HSE06 on r²SCAN+rVV10 geometries predicts that a free-standing (110) slab of tetragonal (P42/nmc) HfO2 with 6 cation layers (indexed on a 3.6 × 3.6 × 5.2 Å cell, with 1 × (O replaced by 2 F) on each face per 26 Å² cell) (remark: this method missed its lab check; it may have no barrier to the lower form; only metastable; the k-mesh can miss a band edge) has an ionisation energy from the bulk band edge (face with the higher vacuum level) of 9.50 eV and an ionisation potential from the bulk valence band maximum at the lower-vacuum-level face of 9.36 eV.
one-shot HSE06 on r²SCAN+rVV10 orbitals and geometries gives an unsupported 8-cation-layer Hf0.5Zr0.5O2 (-101) slab cleaved from the monoclinic P21/c phase (Hf and Zr in alternate planes, with 3 H2O taken up on each face per 35 Å² cell) (remark: this method missed its lab check; sensitive to the arrangement of H; the k-mesh can miss a band edge) an ionisation potential from the bulk valence band maximum averaged over the two faces of 7.08 eV.